Relaxed structures from a DFT study of an adlayer of atomic F on Al/Cu-terminated θ-CuAl2(101)

They can include metastable forms and reference structures, such as a clean host or a free molecule. Learned potentials proposed many of the starting structures, and made any amorphous part.

A slab (Al48Cu24F12), relaxed in rev-vdW-DF2 with the first 30 atoms held:
84
Lattice="12.0884 0 0 -3.0221 11.6434 0 0 0 22.5" pbc="T T F"
Al 3.979 2.763 6
Al 10.023 2.763 6
Al 0.957 6.644 6
Al 7.001 6.644 6
Al -2.065 10.525 6
Al 3.979 10.525 6
Cu 0 1.254 6.348
Cu 6.044 1.254 6.348
Cu 3.022 5.135 6.348
Cu 9.066 5.135 6.348
Cu 0 9.016 6.348
Cu 6.044 9.016 6.348
Al 0.957 3.626 6.696
Al 7.001 3.626 6.696
Al 3.979 7.507 6.696
Al 10.023 7.507 6.696
Al 0.957 11.388 6.696
Al 7.001 11.388 6.696
Al 2.065 1.235 7.896
Al 8.11 1.235 7.896
Al -0.957 5.116 7.896
Al 5.088 5.116 7.896
Al 2.065 8.997 7.896
Al 8.11 8.997 7.896
Cu 3.022 3.607 8.244
Cu 9.066 3.607 8.244
Cu 0 7.488 8.244
Cu 6.044 7.488 8.244
Cu 3.022 11.369 8.244
Cu 9.066 11.369 8.244
Al 5.003 2.096 8.505
Al 11.044 2.107 8.5
Al 2.048 5.972 8.589
Al 8.057 5.962 8.589
Al -0.954 9.925 8.558
Al 5.097 9.855 8.587
Al 10.072 7.539 9.591
Al 0.873 3.625 9.661
Al 6.926 3.607 9.712
Al 3.99 7.456 9.724
Al 7.094 11.46 9.69
Al 1.03 11.343 9.75
Cu 2.833 2.058 10.224
Cu 8.871 2.093 10.243
Cu 3.065 9.684 10.205
Cu 9.059 9.764 10.153
Cu -0.061 5.896 10.276
Cu 6.021 5.913 10.259
Al 7.022 0.352 10.421
Al 10.082 4.247 10.378
Al 0.928 0.394 10.488
Al 4.143 4.18 10.52
Al 7.033 8.238 10.463
Al 0.834 8.29 10.497
Cu 5.126 1.849 11.037
Cu 11.235 2.059 11.038
Cu 8.644 6.343 11.115
Cu 5.54 10.201 11.092
Cu -0.716 10.105 11.205
Al 1.885 5.516 11.694
Cu 2.59 7.87 12.078
Al 3.312 0.569 12.213
Al 9.539 0.73 12.203
Al 7.185 2.34 12.158
Al 1.204 2.551 12.18
Al 4.395 6.329 12.159
Al 9.774 8.545 12.194
Al 7.029 5.358 12.423
Al -1.413 5.801 12.438
Al 4.23 9.245 12.841
Al 6.962 9.676 12.912
F 1.543 4.135 12.976
Al 0.963 9.453 13.051
F 7.175 3.778 13.295
F -1.495 7.387 13.339
F 8.283 1.438 13.354
F 2.219 1.546 13.358
F 5.641 5.889 13.499
F 8.521 9.021 13.496
F 1.223 11.274 13.456
F 7.284 11.345 13.549
F -1.173 4.738 13.711
F 5.748 9.101 14.107
F 0.388 8.983 14.552

A slab (Al48Cu24F12), relaxed in rev-vdW-DF2 with the first 30 atoms held:
84
Lattice="12.0884 0 0 -3.0221 11.6434 0 0 0 22.5" pbc="T T F"
Al 3.979 2.763 6
Al 10.023 2.763 6
Al 0.957 6.644 6
Al 7.001 6.644 6
Al -2.065 10.525 6
Al 3.979 10.525 6
Cu 0 1.254 6.348
Cu 6.044 1.254 6.348
Cu 3.022 5.135 6.348
Cu 9.066 5.135 6.348
Cu 0 9.016 6.348
Cu 6.044 9.016 6.348
Al 0.957 3.626 6.696
Al 7.001 3.626 6.696
Al 3.979 7.507 6.696
Al 10.023 7.507 6.696
Al 0.957 11.388 6.696
Al 7.001 11.388 6.696
Al 2.065 1.235 7.896
Al 8.11 1.235 7.896
Al -0.957 5.116 7.896
Al 5.088 5.116 7.896
Al 2.065 8.997 7.896
Al 8.11 8.997 7.896
Cu 3.022 3.607 8.244
Cu 9.066 3.607 8.244
Cu 0 7.488 8.244
Cu 6.044 7.488 8.244
Cu 3.022 11.369 8.244
Cu 9.066 11.369 8.244
Al 4.958 9.765 8.54
Al -1.035 9.889 8.507
Al 5.091 2.105 8.599
Al 11.104 2.114 8.583
Al 2.044 5.994 8.578
Al 8.069 6.011 8.554
Al 6.893 11.365 9.392
Al 1.008 3.688 9.646
Al 7.101 3.632 9.68
Al 3.93 7.489 9.738
Al 10.017 7.581 9.681
Al 0.93 11.263 9.759
Cu 3.096 2.012 10.223
Cu 5.966 5.948 10.224
Cu -0.122 5.858 10.276
Cu 3.011 9.766 10.262
Al 6.954 0.461 10.411
Cu 9.107 1.908 10.44
Al 9.916 4.281 10.396
Cu 8.831 10.002 10.375
Al 1.123 0.46 10.466
Al 3.952 4.38 10.47
Al 0.873 8.203 10.507
Al 7.021 8.199 10.489
Cu 5.513 10.189 11.038
Cu -0.537 2.482 11.103
Cu 8.432 6.198 11.124
Cu -0.892 9.814 11.07
Cu 5.584 2.497 11.205
Al 1.847 5.679 11.745
Al 10.691 0.44 11.794
Cu 2.619 7.953 12.141
Al 1.614 2.744 12.165
Al 6.785 4.725 12.233
Al 4.471 6.457 12.207
Al 9.437 8.41 12.212
Al 4.024 1.122 12.295
Al -1.441 5.789 12.416
Al 7.637 2.039 12.502
Al 0.836 9.476 12.936
Al 4.117 9.494 12.869
Al 6.801 9.675 12.992
F 1.672 4.306 13.07
F -1.684 7.349 13.332
F 1.228 11.292 13.271
F 2.653 1.805 13.365
F 7.638 3.637 13.431
F 5.586 5.518 13.393
F 7.487 11.295 13.436
F 8.238 8.804 13.602
F -1.147 4.742 13.69
F 7.827 0.932 13.763
F 5.526 9.422 14.222
F 0.182 9.141 14.44

A slab (Al48Cu24F12), relaxed in rev-vdW-DF2 with the first 30 atoms held:
84
Lattice="12.0884 0 0 -3.0221 11.6434 0 0 0 22.5" pbc="T T F"
Al 3.979 2.763 6
Al 10.023 2.763 6
Al 0.957 6.644 6
Al 7.001 6.644 6
Al -2.065 10.525 6
Al 3.979 10.525 6
Cu 0 1.254 6.348
Cu 6.044 1.254 6.348
Cu 3.022 5.135 6.348
Cu 9.066 5.135 6.348
Cu 0 9.016 6.348
Cu 6.044 9.016 6.348
Al 0.957 3.626 6.696
Al 7.001 3.626 6.696
Al 3.979 7.507 6.696
Al 10.023 7.507 6.696
Al 0.957 11.388 6.696
Al 7.001 11.388 6.696
Al 2.065 1.235 7.896
Al 8.11 1.235 7.896
Al -0.957 5.116 7.896
Al 5.088 5.116 7.896
Al 2.065 8.997 7.896
Al 8.11 8.997 7.896
Cu 3.022 3.607 8.244
Cu 9.066 3.607 8.244
Cu 0 7.488 8.244
Cu 6.044 7.488 8.244
Cu 3.022 11.369 8.244
Cu 9.066 11.369 8.244
Al 11.06 2.103 8.455
Al -1.006 9.841 8.473
Al 5.058 2.082 8.598
Al 2.094 5.99 8.628
Al 8.09 5.98 8.599
Al 5.013 9.826 8.588
Al 0.922 3.58 9.634
Al 7.025 11.359 9.6
Al 7 3.599 9.654
Al 0.911 11.353 9.707
Al 10.085 7.416 9.773
Al 4.04 7.514 9.862
Cu 9.013 9.765 10.113
Cu 9.056 2.033 10.191
Cu 2.987 9.853 10.25
Cu 3.003 2.033 10.252
Cu -0.004 5.851 10.261
Cu 5.982 5.932 10.279
Al 7.059 0.512 10.428
Al 1.206 0.268 10.474
Al 10.155 4.244 10.502
Al 3.975 4.33 10.473
Al 1.143 8.074 10.514
Al 7.013 8.298 10.55
Cu 11.449 1.922 10.91
Cu -0.714 9.713 10.968
Cu 5.456 10.188 11.14
Al 8.144 5.816 11.52
Al 5.039 1.764 11.678
Al 1.98 5.685 11.712
Cu 9.148 8.099 11.918
Cu 6.063 4.12 11.985
Cu 3.088 8.233 12.135
Al 9.778 0.491 12.165
Al 1.436 2.504 12.242
Al 7.767 2.552 12.225
Al 1.437 10.228 12.322
Al -1.277 6.303 12.449
Al 4.556 6.243 12.493
F 1.509 4.224 12.841
F 4.691 0.323 12.88
Al 5.28 8.902 13.146
Al -1.048 9.091 13.284
F 8.756 1.454 13.369
F 7.893 11.377 13.399
F 10.753 4.945 13.459
F 5.778 7.199 13.54
Al 8.291 9.61 13.482
F 1.784 1.615 13.619
F 4.662 4.914 13.598
F -0.512 7.448 13.773
F 0.467 9.89 13.899
F 6.715 9.358 14.345
F -2.242 9.833 14.498

A slab (Al48Cu24F12), relaxed in rev-vdW-DF2 with the first 30 atoms held:
84
Lattice="12.0884 0 0 -3.0221 11.6434 0 0 0 22.5" pbc="T T F"
Al 3.979 2.763 6
Al 10.023 2.763 6
Al 0.957 6.644 6
Al 7.001 6.644 6
Al -2.065 10.525 6
Al 3.979 10.525 6
Cu 0 1.254 6.348
Cu 6.044 1.254 6.348
Cu 3.022 5.135 6.348
Cu 9.066 5.135 6.348
Cu 0 9.016 6.348
Cu 6.044 9.016 6.348
Al 0.957 3.626 6.696
Al 7.001 3.626 6.696
Al 3.979 7.507 6.696
Al 10.023 7.507 6.696
Al 0.957 11.388 6.696
Al 7.001 11.388 6.696
Al 2.065 1.235 7.896
Al 8.11 1.235 7.896
Al -0.957 5.116 7.896
Al 5.088 5.116 7.896
Al 2.065 8.997 7.896
Al 8.11 8.997 7.896
Cu 3.022 3.607 8.244
Cu 9.066 3.607 8.244
Cu 0 7.488 8.244
Cu 6.044 7.488 8.244
Cu 3.022 11.369 8.244
Cu 9.066 11.369 8.244
Al 5.059 2.118 8.632
Al 11.097 2.107 8.616
Al 1.992 6.002 8.584
Al 8.037 5.987 8.574
Al 5.091 9.916 8.635
Al -0.968 9.894 8.663
Al 0.943 3.632 9.74
Al 4.004 7.545 9.668
Al 10.019 7.484 9.716
Al 7.008 3.65 9.759
Al 7.019 11.434 9.789
Al 0.972 11.457 9.828
Cu 9.044 2.152 10.347
Al 9.816 4.617 10.328
Al 3.729 4.683 10.318
Cu -0.04 5.941 10.339
Cu 5.95 5.957 10.315
Cu 8.968 9.826 10.252
Cu 2.964 9.884 10.283
Al 0.888 0.592 10.365
Al 6.919 0.632 10.354
Cu 3.013 2.209 10.363
Al 0.808 8.373 10.409
Al 6.988 8.283 10.468
Al -1.064 9.728 11.706
Al 8 5.889 11.798
Cu 2.828 8.037 11.782
Al 5.05 9.579 11.813
Cu 8.728 0.272 11.944
Al 5.058 1.74 11.903
Al 11.098 1.738 11.855
Cu -0.439 4.055 11.868
Cu 5.52 4.078 11.867
Cu 2.71 0.371 11.971
Cu 9.109 8.091 12.032
Al 1.578 6.123 12.341
Al 1.679 2.94 12.407
Al 7.652 2.9 12.397
Al 7.717 10.497 12.407
Al 4.717 6.714 12.471
Al 1.611 10.464 12.456
Al -1.241 6.573 12.68
F 7.952 4.574 13.131
F 5.178 0.436 13.235
F 11.228 0.457 13.217
F 2.084 4.59 13.218
F 5.237 8.297 13.24
F 0.388 6.803 13.549
F 8.175 1.848 13.634
F 10.583 5.124 13.582
F 2.132 1.864 13.659
F 5.045 5.561 13.678
F 2.015 9.43 13.735
F 8.061 9.424 13.683

A slab (Al48Cu24F12), relaxed in rev-vdW-DF2 with the first 30 atoms held:
84
Lattice="12.0884 0 0 -3.0221 11.6434 0 0 0 22.5" pbc="T T F"
Al 3.979 2.763 6
Al 10.023 2.763 6
Al 0.957 6.644 6
Al 7.001 6.644 6
Al -2.065 10.525 6
Al 3.979 10.525 6
Cu 0 1.254 6.348
Cu 6.044 1.254 6.348
Cu 3.022 5.135 6.348
Cu 9.066 5.135 6.348
Cu 0 9.016 6.348
Cu 6.044 9.016 6.348
Al 0.957 3.626 6.696
Al 7.001 3.626 6.696
Al 3.979 7.507 6.696
Al 10.023 7.507 6.696
Al 0.957 11.388 6.696
Al 7.001 11.388 6.696
Al 2.065 1.235 7.896
Al 8.11 1.235 7.896
Al -0.957 5.116 7.896
Al 5.088 5.116 7.896
Al 2.065 8.997 7.896
Al 8.11 8.997 7.896
Cu 3.022 3.607 8.244
Cu 9.066 3.607 8.244
Cu 0 7.488 8.244
Cu 6.044 7.488 8.244
Cu 3.022 11.369 8.244
Cu 9.066 11.369 8.244
Al 5.057 2.12 8.63
Al 11.101 2.12 8.629
Al 2.036 6.001 8.63
Al 8.079 6.001 8.629
Al -0.987 9.883 8.63
Al 5.058 9.883 8.63
Al 0.968 3.654 9.771
Al 7.012 3.654 9.772
Al 3.991 7.536 9.772
Al 10.034 7.536 9.773
Al 0.968 11.416 9.773
Al 7.013 11.417 9.773
Cu 2.967 2.1 10.305
Cu 9.012 2.1 10.305
Cu -0.055 5.982 10.306
Cu 5.99 5.982 10.305
Cu 2.968 9.863 10.306
Cu 9.012 9.863 10.306
Al 0.818 0.642 10.369
Al 6.863 0.642 10.37
Al 3.841 4.52 10.369
Al 9.883 4.523 10.368
Al 0.82 8.404 10.368
Al 6.864 8.404 10.369
Al 5.01 1.867 11.841
Al 11.053 1.865 11.843
Al 1.989 5.748 11.841
Al 8.033 5.75 11.842
Al -1.033 9.627 11.843
Al 5.011 9.628 11.843
Cu 2.673 0.278 11.936
Cu 8.718 0.278 11.936
Cu -0.35 4.158 11.933
Cu 5.696 4.159 11.934
Cu 2.675 8.04 11.935
Cu 8.719 8.042 11.936
Al 1.682 2.829 12.414
Al 7.729 2.83 12.415
Al -1.339 6.705 12.415
Al 4.705 6.705 12.415
Al 1.685 10.589 12.416
Al 7.729 10.589 12.417
F 5.146 0.563 13.207
F 11.192 0.561 13.21
F 2.115 4.447 13.211
F 8.16 4.449 13.211
F -0.897 8.32 13.208
F 5.146 8.32 13.208
F 2.105 1.733 13.655
F 8.148 1.736 13.658
F -0.92 5.609 13.658
F 5.126 5.609 13.657
F 2.111 9.495 13.658
F 8.155 9.493 13.657

A slab (Al48Cu24F15), relaxed in rev-vdW-DF2 with the first 30 atoms held:
87
Lattice="12.0884 0 0 -3.0221 11.6434 0 0 0 22.5" pbc="T T F"
Al 3.979 2.763 6
Al 10.023 2.763 6
Al 0.957 6.644 6
Al 7.001 6.644 6
Al -2.065 10.525 6
Al 3.979 10.525 6
Cu 0 1.254 6.348
Cu 6.044 1.254 6.348
Cu 3.022 5.135 6.348
Cu 9.066 5.135 6.348
Cu 0 9.016 6.348
Cu 6.044 9.016 6.348
Al 0.957 3.626 6.696
Al 7.001 3.626 6.696
Al 3.979 7.507 6.696
Al 10.023 7.507 6.696
Al 0.957 11.388 6.696
Al 7.001 11.388 6.696
Al 2.065 1.235 7.896
Al 8.11 1.235 7.896
Al -0.957 5.116 7.896
Al 5.088 5.116 7.896
Al 2.065 8.997 7.896
Al 8.11 8.997 7.896
Cu 3.022 3.607 8.244
Cu 9.066 3.607 8.244
Cu 0 7.488 8.244
Cu 6.044 7.488 8.244
Cu 3.022 11.369 8.244
Cu 9.066 11.369 8.244
Al 1.943 5.925 8.462
Al 5.066 9.886 8.506
Al 5.103 2.087 8.559
Al 11.12 2.16 8.57
Al 8.053 5.993 8.61
Al -0.859 9.905 8.575
Al 1.02 3.6 9.731
Al 3.916 7.409 9.698
Al 10.078 7.491 9.664
Al 7.07 3.625 9.841
Al 7.198 11.462 9.805
Al 1.058 11.288 9.919
Cu 9.084 2.026 10.109
Cu 3.013 1.892 10.152
Cu 9.241 9.926 10.169
Al 4.061 4.149 10.336
Cu 5.957 5.823 10.268
Cu -0.121 5.961 10.317
Al 6.99 0.657 10.425
Al 1.278 8.017 10.414
Al 0.865 0.673 10.479
Al 9.899 4.439 10.496
Cu 3.041 9.752 10.506
Al 6.445 8.176 10.596
Cu 2.265 5.707 10.95
Cu 5.391 10.401 10.883
Cu 5.338 2.263 11.086
Cu 11.366 2.487 11.282
Cu 8.596 8.102 11.452
Al 8.042 5.742 11.836
Cu 2.707 0.148 12.051
Al 4.354 5.953 12.197
Al 0.572 4.462 12.281
Al 9.319 1.683 12.431
Al -1.269 6.771 12.383
Al -1.826 9.95 12.429
Al 4.484 8.971 12.505
Al 1.575 10.218 12.53
Al 7.161 10.184 12.565
Al 6.258 3.358 13.005
Al 4.467 1.306 13.134
Al 1.058 1.672 13.062
F -1.134 8.394 13.229
F 7.371 4.735 13.269
F 9.386 6.203 13.285
F 4.228 7.378 13.341
F 9.758 0.206 13.364
F 7.933 2.299 13.392
F 4.938 4.771 13.414
F -0.186 5.672 13.43
F 1.484 3.445 13.485
F 8.722 10.124 13.531
F 1.699 8.918 13.617
F 2.427 11.486 13.636
F 5.889 9.39 13.701
F 5.405 2.419 14.33
F 0.33 1.194 14.496

A slab (Al48Cu24F15), relaxed in rev-vdW-DF2 with the first 30 atoms held:
87
Lattice="12.0884 0 0 -3.0221 11.6434 0 0 0 22.5" pbc="T T F"
Al 3.979 2.763 6
Al 10.023 2.763 6
Al 0.957 6.644 6
Al 7.001 6.644 6
Al -2.065 10.525 6
Al 3.979 10.525 6
Cu 0 1.254 6.348
Cu 6.044 1.254 6.348
Cu 3.022 5.135 6.348
Cu 9.066 5.135 6.348
Cu 0 9.016 6.348
Cu 6.044 9.016 6.348
Al 0.957 3.626 6.696
Al 7.001 3.626 6.696
Al 3.979 7.507 6.696
Al 10.023 7.507 6.696
Al 0.957 11.388 6.696
Al 7.001 11.388 6.696
Al 2.065 1.235 7.896
Al 8.11 1.235 7.896
Al -0.957 5.116 7.896
Al 5.088 5.116 7.896
Al 2.065 8.997 7.896
Al 8.11 8.997 7.896
Cu 3.022 3.607 8.244
Cu 9.066 3.607 8.244
Cu 0 7.488 8.244
Cu 6.044 7.488 8.244
Cu 3.022 11.369 8.244
Cu 9.066 11.369 8.244
Al 5.026 2.139 8.399
Al 11.011 2.07 8.392
Al -1.028 9.841 8.482
Al 2.019 5.959 8.571
Al 5.002 9.861 8.555
Al 8.108 6.032 8.71
Al 6.966 3.591 9.606
Al 0.972 3.59 9.663
Al 3.975 7.462 9.683
Al 0.967 11.509 9.677
Al -1.889 7.458 9.768
Al 7.008 11.336 9.841
Cu 2.955 2.063 10.281
Al 4.114 4.28 10.332
Cu -0.056 5.791 10.278
Al 6.849 8.523 10.25
Cu 2.745 9.777 10.314
Cu 9.007 1.944 10.392
Al 10.316 4.048 10.392
Cu 6.053 5.929 10.449
Cu 9.044 9.711 10.355
Al 1.312 0.191 10.51
Al 7.17 0.232 10.532
Al 1.149 7.893 10.561
Cu 11.581 1.814 10.708
Cu 5.389 2.01 10.785
Cu -0.388 9.829 10.877
Cu 4.976 9.644 11.234
Cu 8.494 7.313 11.519
Al 8.024 4.991 11.649
Al 1.909 5.545 11.692
Cu 3.301 7.76 12.053
Al 10.526 5.987 12.33
Al 1.42 10.256 12.393
Al 7.184 2.178 12.52
Al 0.937 2.509 12.511
Al -1.686 8.762 12.458
Al 10.273 1.429 12.643
Al 4.37 5.495 12.613
Al 5.845 7.66 12.557
Al 7.762 9.738 12.559
Al 4.256 2.054 12.886
F 1.243 4.224 12.944
F 7.443 3.915 13.019
F 4.197 0.217 13.235
F 7.349 11.366 13.271
F 2.444 2.01 13.426
F 8.71 1.723 13.531
F 4.283 3.857 13.514
F 10.616 4.795 13.539
F -1.015 7.423 13.456
F 9.298 9.616 13.634
F -0.42 2.055 13.724
F 1.928 9.338 13.718
F 5.925 1.941 13.832
F 5.637 6.228 13.765
F 6.753 8.772 13.754

A slab (Al48Cu24F15), relaxed in rev-vdW-DF2 with the first 30 atoms held:
87
Lattice="12.0884 0 0 -3.0221 11.6434 0 0 0 22.5" pbc="T T F"
Al 3.979 2.763 6
Al 10.023 2.763 6
Al 0.957 6.644 6
Al 7.001 6.644 6
Al -2.065 10.525 6
Al 3.979 10.525 6
Cu 0 1.254 6.348
Cu 6.044 1.254 6.348
Cu 3.022 5.135 6.348
Cu 9.066 5.135 6.348
Cu 0 9.016 6.348
Cu 6.044 9.016 6.348
Al 0.957 3.626 6.696
Al 7.001 3.626 6.696
Al 3.979 7.507 6.696
Al 10.023 7.507 6.696
Al 0.957 11.388 6.696
Al 7.001 11.388 6.696
Al 2.065 1.235 7.896
Al 8.11 1.235 7.896
Al -0.957 5.116 7.896
Al 5.088 5.116 7.896
Al 2.065 8.997 7.896
Al 8.11 8.997 7.896
Cu 3.022 3.607 8.244
Cu 9.066 3.607 8.244
Cu 0 7.488 8.244
Cu 6.044 7.488 8.244
Cu 3.022 11.369 8.244
Cu 9.066 11.369 8.244
Al 5.121 2.094 8.549
Al 11.053 2.094 8.547
Al 1.959 5.964 8.45
Al -1.053 9.839 8.509
Al 8.128 6 8.623
Al 5.079 9.875 8.567
Al 3.943 7.409 9.643
Al 0.951 11.379 9.582
Al 0.953 3.621 9.673
Al 7.089 3.633 9.738
Al 10.002 7.59 9.741
Al 7.058 11.406 9.775
Cu 3.056 1.983 10.213
Cu 3.036 9.734 10.238
Cu 9.014 2.013 10.312
Cu 4.638 3.92 10.272
Cu 6.121 5.939 10.273
Cu -0.186 6.003 10.3
Al 1.06 0.459 10.363
Al 6.909 8.305 10.359
Al 7.089 0.38 10.462
Al 10.047 4.335 10.493
Al 1.232 8.002 10.453
Cu 9.054 9.818 10.601
Cu 2.247 5.602 10.881
Cu -0.509 9.93 10.929
Cu 11.448 2.236 11.075
Al 5.073 1.628 11.676
Al 8.114 5.71 11.752
Al 4.691 9.158 11.947
Cu 6.856 10.169 11.907
Al 4.449 6.041 12.016
Al 3.045 3.69 12.222
Al 1.556 10.224 12.229
Al 7.758 2.78 12.318
Al 0.289 4.471 12.315
Cu 8.349 8.047 12.286
Al -1.494 6.895 12.357
Al 10.108 0.812 12.589
Al 1.185 1.918 12.745
F 4.594 0.298 12.876
F 6.13 2.418 13.01
F 4.417 7.592 12.968
Al -1.772 10.075 12.953
F 7.815 4.397 13.109
F 4.191 4.815 13.333
F 8.746 1.795 13.436
F -0.585 5.675 13.411
F 1.575 0.335 13.507
F -1.149 8.319 13.48
F 2.065 9.397 13.606
F 0.288 3.212 13.772
F 10.876 0.506 14.173
F 7.457 8.434 14.177
Al 7.475 10.189 14.365
F 9.33 10.096 14.451
F 6.663 10.442 15.791

A slab (Al48Cu24F15), relaxed in rev-vdW-DF2 with the first 30 atoms held:
87
Lattice="12.0884 0 0 -3.0221 11.6434 0 0 0 22.5" pbc="T T F"
Al 3.979 2.763 6
Al 10.023 2.763 6
Al 0.957 6.644 6
Al 7.001 6.644 6
Al -2.065 10.525 6
Al 3.979 10.525 6
Cu 0 1.254 6.348
Cu 6.044 1.254 6.348
Cu 3.022 5.135 6.348
Cu 9.066 5.135 6.348
Cu 0 9.016 6.348
Cu 6.044 9.016 6.348
Al 0.957 3.626 6.696
Al 7.001 3.626 6.696
Al 3.979 7.507 6.696
Al 10.023 7.507 6.696
Al 0.957 11.388 6.696
Al 7.001 11.388 6.696
Al 2.065 1.235 7.896
Al 8.11 1.235 7.896
Al -0.957 5.116 7.896
Al 5.088 5.116 7.896
Al 2.065 8.997 7.896
Al 8.11 8.997 7.896
Cu 3.022 3.607 8.244
Cu 9.066 3.607 8.244
Cu 0 7.488 8.244
Cu 6.044 7.488 8.244
Cu 3.022 11.369 8.244
Cu 9.066 11.369 8.244
Al 5.039 2.108 8.495
Al -1.042 9.844 8.539
Al 5.011 9.871 8.507
Al 11.04 2.084 8.588
Al 2.022 5.997 8.619
Al 8.112 5.99 8.597
Al 0.913 3.595 9.576
Al 4.078 7.508 9.602
Al 7.004 11.354 9.61
Al 7.038 3.623 9.75
Al 9.999 7.45 9.786
Al 0.998 11.437 9.822
Cu 8.962 1.926 10.301
Cu 2.903 2.156 10.29
Cu 6.088 6.009 10.25
Cu 2.683 9.599 10.267
Al 1.261 0.288 10.418
Al 4.332 4.26 10.394
Al 10.05 4.3 10.435
Cu 0.051 5.948 10.401
Al 0.4 8.546 10.448
Al 6.754 8.573 10.372
Al 6.868 0.237 10.518
Cu 8.967 9.863 10.49
Cu 5.387 2.092 10.968
Cu 2.283 7.065 11.114
Al 7.991 5.527 11.71
Al 4.59 9.373 11.699
Cu 5.802 11.494 11.749
Cu -0.037 3.824 11.808
Cu 8.608 7.819 11.82
Al 2.175 4.818 11.959
Cu 3.062 0.46 12.108
Al 4.576 6.456 12.236
Al 10.51 2.099 12.266
Al -1.201 9.795 12.311
Al -1.36 6.565 12.411
Al 7.568 2.519 12.455
Al 1.584 10.096 12.507
F 11.418 0.625 12.755
F 7.563 4.263 12.984
F 4.618 8.134 13.031
Al 8.15 10.358 13.008
Al 1.607 2.299 13.115
Al 5.073 1.168 13.173
F -1.103 8.169 13.263
F 9.132 2.246 13.46
F 2.561 3.852 13.475
F 1.681 8.757 13.536
F 4.957 5.52 13.572
F 7.923 8.732 13.593
F 6.599 10.892 13.598
F 2.674 11.179 13.629
F -1.147 5.494 13.694
F -2.266 10.427 13.695
F 6.529 2.001 13.901
F 1.099 1.797 14.626

A slab (Al48Cu24F15), relaxed in rev-vdW-DF2 with the first 30 atoms held:
87
Lattice="12.0884 0 0 -3.0221 11.6434 0 0 0 22.5" pbc="T T F"
Al 3.979 2.763 6
Al 10.023 2.763 6
Al 0.957 6.644 6
Al 7.001 6.644 6
Al -2.065 10.525 6
Al 3.979 10.525 6
Cu 0 1.254 6.348
Cu 6.044 1.254 6.348
Cu 3.022 5.135 6.348
Cu 9.066 5.135 6.348
Cu 0 9.016 6.348
Cu 6.044 9.016 6.348
Al 0.957 3.626 6.696
Al 7.001 3.626 6.696
Al 3.979 7.507 6.696
Al 10.023 7.507 6.696
Al 0.957 11.388 6.696
Al 7.001 11.388 6.696
Al 2.065 1.235 7.896
Al 8.11 1.235 7.896
Al -0.957 5.116 7.896
Al 5.088 5.116 7.896
Al 2.065 8.997 7.896
Al 8.11 8.997 7.896
Cu 3.022 3.607 8.244
Cu 9.066 3.607 8.244
Cu 0 7.488 8.244
Cu 6.044 7.488 8.244
Cu 3.022 11.369 8.244
Cu 9.066 11.369 8.244
Al -0.974 9.884 8.51
Al 5.016 9.856 8.458
Al 5.069 2.043 8.616
Al 11.106 2.092 8.589
Al 2.068 5.987 8.619
Al 8.079 5.953 8.563
Al 0.979 3.579 9.694
Al 10.074 7.474 9.706
Al 7.098 3.498 9.788
Al 4.035 7.517 9.83
Al 6.983 11.343 9.764
Al 0.933 11.357 9.807
Cu 2.987 1.99 10.141
Cu 9.051 9.83 10.121
Cu 2.924 9.828 10.177
Al 7.143 0.452 10.349
Cu 9.174 2.001 10.329
Cu 0.019 5.909 10.309
Cu 6.002 5.943 10.269
Al 1.12 0.378 10.438
Al 4.24 4.139 10.385
Al 10.116 4.301 10.443
Al 1.115 8.187 10.414
Al 7.089 8.341 10.528
Cu 5.249 9.867 10.904
Cu -0.711 9.779 11.071
Al 8.234 5.992 11.379
F 3.224 4.811 11.815
Cu 9.209 8.181 11.897
Al 11.14 1.681 11.982
Cu 0.109 4.111 12.002
Cu 6.277 4.282 11.999
Al 1.878 6.093 11.988
Cu 3.173 8.232 12.116
Al 1.706 2.312 12.251
Al 5.83 1.191 12.381
Al 4.877 6.491 12.546
Al 1.434 9.944 12.496
Al 8.515 2.595 12.611
Al -1.404 6.299 12.565
F 5.048 2.619 12.882
F 11.245 0.053 13.021
Al 5.279 9.178 13.161
Al 8.345 9.944 13.186
F 1.998 11.516 13.27
F 7.368 1.395 13.393
F 7.87 3.95 13.45
Al -1.114 9.065 13.385
F 9.999 2.127 13.46
F 2.299 1.583 13.646
F 10.75 4.942 13.62
F 5.958 7.56 13.613
F 5.024 5.199 13.654
F -0.671 7.412 13.927
F 0.426 9.721 14.064
F 6.75 9.894 14.077
F -2.321 9.985 14.421
